Calculated properties

formula; space group; case; method; remark; result
monoclinic hafnium(IV) oxide; -; C_{O}, on the O site with 3 Hf neighbours at a mean 2.08 Å, net spin 0 μB at charge +2 and 1 μB at charge +1, in a metastable form at charge +2; HISS + one-dimensional multiphonon theory with HSE06 coupling; "one charge is never the lowest (negative U); the spin is unsure; a lower electronic state was found; other routes probably dominate; such values missed their lab check badly, and real capture can be far faster"; direct multiphonon capture cross-section at 300 K (electron capture at charge +2) 8.7e-22 cm²
4H-SiC; P63mc; Ga on Si's site next to a vacancy of C, on the hexagonal site of Si and the quasi-cubic site of C, net spin 1 μB at charge 0 and 0 μB at charge -1, in a metastable form at charge 0; HISS + one-dimensional multiphonon theory with HSE06 coupling; "a lower electronic state was found; such values missed their lab check badly, and real capture can be far faster"; direct multiphonon capture cross-section at 300 K (electron capture at charge 0) 3.2e-16 cm²
β-trisilicon tetranitride; -; Rh_{Si}, net spin 0 μB at charge +1 and 1 μB at charge 0; HISS + one-dimensional multiphonon theory with HSE06 coupling; "depends on where the coupling is taken; such values missed their lab check badly, and real capture can be far faster"; direct multiphonon capture cross-section at 300 K (hole capture at charge 0) 2e-16 cm²
wurtzite gallium mononitride; P6₃mc, hexagonal; F_{N}, net spin 0 μB at charge +2 and 1 μB at charge +1; DD-r2SCAN + one-dimensional multiphonon theory with HSE06 coupling; "one charge is never the lowest (negative U); one vibration describes it poorly; from an extrapolated curve; near or past the s-wave limit, so it only shows fast capture; such values missed their lab check badly, and real capture can be far faster"; direct multiphonon capture cross-section at 300 K (electron capture at charge +2) 1.4e-12 cm²
diamond cubic elemental silicon; Fd-3m, cubic; Ag_{Si}-Hᵢ pair, net spin 1 μB at charge +1 and 2 μB at charge 0; HSE06 + one-dimensional multiphonon theory; "the spin is unsure; from an extrapolated curve; such values missed their lab check badly, and real capture can be far faster"; "direct multiphonon capture cross-section at 300 K (hole capture at charge 0) 1.4e-14 cm²; direct multiphonon capture cross-section at 150 K (hole capture at charge 0) 1.3e-14 cm²; direct multiphonon capture cross-section at 450 K (hole capture at charge 0) 1.3e-14 cm²; direct multiphonon capture coefficient at 300 K (hole capture at charge 0) 2.2e-07 cm³/s; activation energy of the capture cross-section near 300 K (hole capture at charge 0) 0.00 eV"
quartz (silicon(IV) oxide); P3₂21, trigonal; As_{O}, net spin 1 μB at charge 0 and 0 μB at charge -1; HSE06 + one-dimensional multiphonon theory; "a lower state was found; depends on where the coupling is taken; such values missed their lab check badly, and real capture can be far faster"; "direct multiphonon capture cross-section at 300 K (electron capture at charge 0) 5.9e-21 cm²; direct multiphonon capture cross-section at 150 K (electron capture at charge 0) 3e-21 cm²; direct multiphonon capture cross-section at 450 K (electron capture at charge 0) 1.7e-20 cm²; direct multiphonon capture coefficient at 300 K (electron capture at charge 0) 9.9e-14 cm³/s; activation energy of the capture cross-section near 300 K (electron capture at charge 0) 0.05 eV"